First-principles data

compound; system; theory; remark; ΔRA relative to the clean boundary [fΩ m²]; specific resistance (resistance × area) [fΩ m²]; average reflection probability R [%]; Landauer–Büttiker conductance per unit area [×10¹⁵ S/m²]
(211) twin boundary in θ-CuAl2 with W at the Cu site; 2.71 solute atoms per nm²; LAK + Landauer transport; "the same calculation in r2SCAN missed its lab check on pure metals' clean boundaries; may include another fault beside the boundary; may not be converged"; 0.294; 1.24; 53.7; 0.4321
Cu substituting for Al at the Σ5 (210)[001] symmetric tilt grain boundary in CsCl-type RuAl; 0.84 solute atoms per nm²; PBEsol + Landauer transport; "the same calculation in r2SCAN missed its lab check on pure metals' clean boundaries; may not be converged"; -0.060; 1.64; 68.7; 0.4185
Mo impurity at the Σ27 (115)/[1-10] symmetric tilt grain boundary in fcc Cu; substituting for Cu, 3.01 solute atoms per nm²; r2SCAN + Landauer transport; "this method missed its lab check on pure metals' clean boundaries; may depend on the cell's size; may not be converged"; 0.396; 0.517; 36.9; 0.7129
Ti substituting for Si at the (101) twin boundary in MnP-type NiSi; 1.98 solute atoms per nm²; r2SCAN + Landauer transport; "this method missed its lab check on pure metals' clean boundaries; a lower structure may exist; may not be converged"; 0.45; 2.13; 57.1; 0.2684
Sc at the Σ9 (114)[1-10] symmetric tilt boundary in body-centred cubic Mo; substituting for Mo, 2.37 solute atoms per nm²; PBEsol + Landauer transport; "the same calculation in r2SCAN missed its lab check on pure metals' clean boundaries; may not be converged"; 0.007; 0.846; 51.7; 0.6113
oxygen at the symmetric [1-10] tilt boundary Σ3 (112) of fcc aluminum; interstitial, 1.28 solute atoms per nm²; PBEsol + Landauer transport; "the same calculation in r2SCAN missed its lab check on pure metals' clean boundaries; may not be converged"; 0.070; 0.366; 35.4; 0.9656
Mo at the Σ3 (112)[1-10] symmetric tilt grain boundary (coherent twin) in bcc W; substituting for W, 2.71 solute atoms per nm²; PBEsol + Landauer transport; "the same calculation in r2SCAN missed its lab check on pure metals' clean boundaries; may not be converged"; -0.003; 0.961; 46.9; 0.4886
NiAl bicrystal (CsCl structure type) with Al atoms replaced by Ti at its Σ9 (221)[1-10] symmetric tilt boundary; 4.06 solute atoms per nm²; PBEsol + Landauer transport; "the same calculation in r2SCAN missed its lab check on pure metals' clean boundaries; a lower structure may exist; may not be converged"; 0.25; 1.31; 58.3; 0.4437
Mg at the (11-21)[1-100] symmetric tilt grain boundary in hcp Ru; substituting for Ru, 2.39 solute atoms per nm²; r2SCAN + Landauer transport; "this method missed its lab check on pure metals' clean boundaries; may not be converged"; 0.185; 0.581; 47.7; 0.8206
Ta at the symmetric Σ9 (221)[1-10] tilt GB in Rh (fcc); substituting for Rh, 2.31 solute atoms per nm²; r2SCAN + Landauer transport; "this method missed its lab check on pure metals' clean boundaries; may not be converged"; 0.113; 0.517; 53.9; 1.042
Al at the Σ9 (114)[1-10] symmetric tilt grain boundary in fcc Ir; substituting for Ir, 3.19 solute atoms per nm²; LAK + Landauer transport; "the same calculation in r2SCAN missed its lab check on pure metals' clean boundaries; a lower structure may exist; may not be converged"; 0.119; 0.688; 58.1; 0.8448
Ru substituting for Si at the (101) twin boundary in C54 TiSi2; 2.49 solute atoms per nm², with a the shortest axis and c the longest; PBEsol + Landauer transport; "the same calculation in r2SCAN missed its lab check on pure metals' clean boundaries; may not be converged"; 0.73; 1.70; 52.2; 0.3072
fluorite CoSi2 Σ9 (221)[1-10] symmetric tilt grain boundary with Co replacing Si; 0.79 solute atoms per nm²; r2SCAN + Landauer transport; "this method missed its lab check on pure metals' clean boundaries; a lower, rearranged form isn't counted; what a magnetic solute adds depends strongly on the functional; the functionals differ on the solute's moment; may not be converged"; 0.78; 2.77; 69.2; 0.2502